Computed values

When the reaction Hf(NMe3)* + 4 Cl* → Hf vacancy + HfCl4(NMe3)(g) at a top Hf atom (originally bonded to 4 O and 3 Cl) on chlorinated monoclinic HfO₂(1̄11) surface at a Cl coverage of 9.2 nm⁻² (1.31 nm² surface cell) is calculated with HSE06-D3(BJ)//r²SCAN+rVV10 (remark: not checked against measurements; includes the strain of a crowded layer; may include a rearrangement of the surface), the desorption energy of the etch product is 2.05 eV.
We ran rev-vdW-DF2//r²SCAN+rVV10 on the reaction Zr(NH3)* + 4 F* → Zr vacancy + ZrF4(NH3)(g) at a top Zr atom (originally bonded to 6 F) on (100) face of β-ZrF₄ (1.54 nm² surface cell) (remark: not checked against measurements) and found that its desorption energy of the etch product is 3.03 eV.
When the reaction La(dmae)* + 2 F* → La vacancy + LaF2(dmae)(g) (dmae = 2-dimethylaminoethoxide) at a top La atom (originally bonded to 9 F) on LaF3(0001) (1.33 nm² cell) is calculated with HSE06-D3(BJ)//r²SCAN+rVV10 (remark: not checked against measurements), the desorption energy of the etch product is 6.22 eV.
When the reaction Al(hfac)3* → Al(hfac)3(g) at the added Al atom (originally bonded to 5 F) on α-AlF₃(011̄2) with a single AlF₃ ad-unit (1.92 nm² surface cell) is calculated with rev-vdW-DF2//r²SCAN+rVV10 (remark: not checked against measurements; a state may be metastable), the desorption energy of the etch product is 2.52 eV.